Formula  Method  Separation work [J/m^2]  Minimum atom–atom distance between film and substrate [angstrom]  Dipole-induced potential shift at the interface [eV]
Fm-3m CaS (100) with a P4/nmm Bi2OS2 (001) overlayer  r2SCAN+rVV10  0.876  2.92  0.610